We ran DD-PBE0 on HSE06 geometries on a nearest-neighbor Sc_Si–Mg_Si pair in 4H-SiC (space group P6_3mc) (4H polytype, charge 0, spin 3/2, on the hexagonal site of Si and the quasi-cubic site of Si, about Cs symmetry, nucleus: Si with 4 C at 1.82 to 1.88 Å, 3.95 Å from the atom with the most spin, mean of 2 alike) (remark: the ground state is unsure; the isotropic part lacks core polarization) and found that its isotropic ²⁹Si hyperfine coupling a is 8.03 MHz and its axial ²⁹Si hyperfine coupling b (A∥ = a + 2b) is -0.57 MHz.
We ran DD-PBE0 on HSE06 geometries on Te on Si's site next to interstitial F in diamond cubic Si (space group Fd-3m) (charge 0, spin 1/2, about C3v symmetry, nucleus: Si with 4 Si at 2.35 to 2.36 Å, 5.78 Å from the atom with the most spin, mean of 3 alike) (remark: the cell is far too small for this state; sensitive to the k-mesh; rough, as it's sensitive to the k-mesh; the isotropic part lacks core polarization) and found that its isotropic ²⁹Si hyperfine coupling a is -23.9 MHz and its axial ²⁹Si hyperfine coupling b (A∥ = a + 2b) is -0.28 MHz.
When a nearest-neighbor Ga_Si–As_Si pair in α-quartz SiO2 (charge +1, spin 1/2, about C1 symmetry, nucleus: Si with 4 O at 1.59 to 1.70 Å, 1.7 Å from the atom with the most spin) is calculated with r2SCAN on HSE06 geometries (remark: HSE06, which gave the structure, may spread the hole too far; the isotropic part lacks core polarization), the isotropic ²⁹Si hyperfine coupling a is 29.8 MHz and the axial ²⁹Si hyperfine coupling b (A∥ = a + 2b) is -0.41 MHz.
We ran PBEsol on HSE06 geometries on Hf on Si's site next to Mg on Si's site in beta-Si3N4 (space group P63/m) (charge -1, spin 1/2, about Cs symmetry, nucleus: Si with 4 N at 1.73 to 1.75 Å, 3.23 Å from the atom with the most spin, mean of 2 alike) (remark: the isotropic part lacks core polarization) and found that its isotropic ²⁹Si hyperfine coupling a is 3.62 MHz and its axial ²⁹Si hyperfine coupling b (A∥ = a + 2b) is -0.44 MHz.
We ran hybrid DFT (HSE06) on the Cd_Si defect in zinc-blende SiGe (an ordered alloy, charge -1, spin 1/2, about Cs symmetry, nucleus: Si with 4 Ge at 2.39 to 2.41 Å, 6.2 Å from the atom with the most spin, mean of 2 alike) (remark: sensitive to the k-mesh; the isotropic part lacks core polarization) and found that its isotropic ²⁹Si hyperfine coupling a is -10.1 MHz and its axial ²⁹Si hyperfine coupling b (A∥ = a + 2b) is -3.67 MHz.